1. MgO (Fm-3m), F on O's site next to Sc on Mg's site, charge 0, spin 1, about Cs symmetry, nucleus: O with 6 Mg at 2.06 to 2.14 Å, 3.62 Å from the atom with the most spin: DD-PBE0 on HSE06 geometries (remark: the ground state is unsure) ¹⁷O isotropic hyperfine coupling constant -51.2 MHz, ¹⁷O anisotropic hfi parameter (A∥ − a)/2 -3.23 MHz, C$_{Q}$(¹⁷O) 0.46 MHz, local spin population from Voronoi analysis 0.058 electrons
2. 3C-GaP, Ti$_{Ga}$, charge -1, spin 1, about Td symmetry, nucleus: Ga with 4 P at 2.33 to 2.37 Å, 3.87 Å from the atom with the most spin, mean of 12 alike: PBEsol on HSE06 geometries local spin population from Voronoi analysis 0.016 electrons
3. YAl3N4 (Cm), Sc on Al's site, an ordered alloy, on the 2a site with 4 N neighbours at a mean 1.95 Å: DFT (r2SCAN) (remark: this charge state isn't settled) scandium Bader net charge at a total defect charge of +2 1.84 e
4. RuCp2 adsorbed on Ru(0001) precovered with 7.5 CO per nm², in-plane cell area 1.59 nm²: rev-vdW-DF2 (remark: this method missed its lab check on clean surfaces) adsorption energy ΔE$_{ads}$ (exothermic negative) -1.55 eV, adsorption energy difference from the bare surface (positive if weaker) -0.43 eV
5. the reaction Al(CH3)2Cl* → Al(CH3)Cl* + CH3* on Al-terminated Ni2Al3(10-11): rev-vdW-DF2 Al-C separation at the saddle point for the dissociating bond 2.73 angstrom, imaginary frequency of the transition state (magnitude, rigid slab) 38 cm-1, total net Bader charge of the adsorbed species in the TS geometry -1.35 e, ΔE$_{ZPE}$‡ for the forward reaction -0.01 eV
6. hexagonal WS$_{2}$ (P6$_{3}$/mmc, No. 194), 2H structure, tensile strain applied along [10$\bar{1}$0], other strain components free to relax: optB88-vdW true axial stress σ$_{t}$ under 1% tensile strain 2.13 GPa, true axial stress σ$_{t}$ under 2.5% tensile strain 5.09 GPa, true axial stress σ$_{t}$ under 5% tensile strain 9.47 GPa, true axial stress σ$_{t}$ under 7.5% tensile strain 13.2 GPa, true axial stress σ$_{t}$ under 10% tensile strain 16.4 GPa, true axial stress σ$_{t}$ under 12.5% tensile strain 19.1 GPa
7. ZnTe (F-43m), P on Te's site, charge -1, Td symmetry, local vibrational mode: the 2nd highest of 2, mostly of atoms other than the defect's P: DFT (r2SCAN) (remark: may lie within the host's longitudinal optical band) mode KE fraction on one Zn at 2.33 Å from defect P (max. of 4 values) 0.20, kinetic energy fraction of the mode localized on the 2nd largest contributor of the 4 Zn neighbors at 2.33 Å from the defect P 0.19, kinetic energy fraction of the mode localised on the 3rd largest contributor of the 4 Zn neighbours at 2.33 Å from the defect P 0.19, fraction of the mode's kinetic energy on a Zn atom 2.33 Å from the defect's P atom (4th largest fraction among 4 such atoms) 0.19
8. a shorted capacitor of polar (Pca21) ZrO2 (001) between Mo(110) electrodes, 8 cation planes thick, bcc Mo strained to fit the film, abrupt single-domain model, polarization counted from cubic fluorite, with 1/2 N added for each outermost cation at its top interface: PBEsol on r2SCAN+rVV10 geometries (remark: not checked against measurements) difference in average electron barrier height of the two interfaces (polarization up minus down) -0.33 eV, net energy change on reversing the polarization from down to up 0.06 J m⁻²
9. wurtzite GaN, (Cd$_{Ga}$ + Be$_{i}$) complex, charge +1, C1 but nearly Cs symmetry, local vibrational mode: the highest of 7, mainly a stretch of N-Be: PBEsol at r2SCAN's lattice ν$_{harm}$ 935 cm-1
10. trigonal NbLiO$_{3}$, K$_{Nb}$, atoms exchanged with reservoirs of the pure elements: r2SCAN with HSE06 band edges (remark: not converged with the cell's size; not checked against measurements) formation energy with the Fermi level at midgap 10.16 eV, stable charge state q at midgap E$_{F}$ -4 e
11. α-Al$_{2}$O$_{3}$, (Y$_{Al}$ + V$_{O}$) complex, total magnetization (μB): 1 for q = +3, 0 for q = +2: DD-r2SCAN (2+/3+) charge transition level above the VBM 1.35 eV, (2+/3+) charge transition level below the CBM 8.80 eV
12. clean Al(111) surface, Mo atom (bonded to 5 Cl, and to Al of the surface) of intact adsorbed MoCl5, at a coverage of 0.91/nm²: PBEsol ΔSCF on r2SCAN+rVV10 geometries (remark: not checked against measurements; may be in another magnetic state; less sure for a transition metal in a compound) vacuum-referenced Mo 3d5/2 binding-energy shift from Mo bonded to 6 C in gas-phase molybdenum hexacarbonyl (using the adsorbate-free surface's work function) -2.95 eV